compound  case  method  remark  E − E_Pca2_1 [meV per formula unit]
In-doped m-HfO2 (P21/c), 6.25 cat% In, with 1.56% compensating O vacancies  stress-free, Hf30In2O63 SQS supercell, one configuration  r2SCAN  not checked against measurements  -59.2
Zn-doped antipolar orthorhombic Pbca Hf0.5Zr0.5O2 with 6.25% Zn on the cation sites and 3.12% charge-compensating O vacancies on the O sites  stress-free, Hf15Zr15Zn2O62 SQS supercell, one configuration  PBEsol  not checked against measurements  -8.0
antipolar orthorhombic HfO2 (Pbca) with 6.25 cat.% La, 3.12 cat.% Ce and charge-compensating oxygen vacancies (1.56% of O sites)  stress-free, Hf29La2CeO63 SQS supercell, one configuration  LDA  not checked against measurements  -9.2
antipolar orthorhombic ZrO2 (Pbca) with 12.5 cat.% Al, 6.25 cat.% Si and charge-compensating oxygen vacancies (3.12% of O sites)  stress-free, Zr26Al4Si2O62 SQS supercell, one configuration  r2SCAN  not checked against measurements; the polar phase is strongly distorted  -29.0